First-principles data

r2SCAN meta-GGA predicts that an O atom (bonded to 1 In, 1 Ga and 1 Zn; 2.82 Å from the defect) at an O vacancy holding one H (charge -1; as H on metal; the missing O was bonded to 1 Ga and 2 Zn; nearest metals Ga at 1.7 Å, Zn at 1.9 Å, Zn at 2.1 Å, Ga at 3.2 Å and Ga at 3.6 Å) in am-InGaZnO4 (remark: such values missed their lab check; a learned potential made the glass; it may ionize in a larger cell; metals trap two of the electrons, and in HSE06 such forms are almost never as stable as charge +1) has a ¹⁷O C_Q of 5.15 MHz and an electric field gradient asymmetry parameter of 0.21.